Simulation summary

formula & space group & theory & result \\
\hline
La3Ru3Zn8 & #71 & DFT (r2SCAN) & number of 5d electrons per lanthanum atom in filled states 2.6; centre of gravity of the occupied La 5d states with respect to the Fermi energy -2.28 eV; number of 4f electrons per lanthanum atom in filled states 0.2; centre of gravity of the occupied La 4f states with respect to the Fermi energy -1.42 eV; number of 4d electrons per ruthenium atom in filled states 7.7; centre of gravity of the occupied Ru 4d states with respect to the Fermi energy -1.73 eV \\
Rb2Tl2Te2S & #12 & r2SCAN+rVV10 & number of 4p electrons per rubidium atom in filled states 6.0; centre of gravity of the occupied Rb 4p states with respect to the Fermi energy -11.54 eV; number of 6s electrons per thallium atom in filled states 1.6; centre of gravity of the occupied Tl 6s states with respect to the Fermi energy -5.56 eV; number of 6p electrons per thallium atom in filled states 1.4; number of 5s electrons per tellurium atom in filled states 1.8 \\
La2NiRhZn4 & #38 & DFT (r2SCAN) & number of 5d electrons per lanthanum atom in filled states 2.7; centre of gravity of the occupied La 5d states with respect to the Fermi energy -2.43 eV; number of 4f electrons per lanthanum atom in filled states 0.2; centre of gravity of the occupied La 4f states with respect to the Fermi energy -1.58 eV; number of 3d electrons per nickel atom in filled states 9.0; centre of gravity of the occupied Ni 3d states with respect to the Fermi energy -1.83 eV \\
LaYZn2Ga2 & #164 & DFT (r2SCAN) & number of 5d electrons per lanthanum atom in filled states 2.3; centre of gravity of the occupied La 5d states with respect to the Fermi energy -1.79 eV; number of 4f electrons per lanthanum atom in filled states 0.1; centre of gravity of the occupied La 4f states with respect to the Fermi energy -1.43 eV; number of 4d electrons per yttrium atom in filled states 2.3; centre of gravity of the occupied Y 4d states with respect to the Fermi energy -2.32 eV \\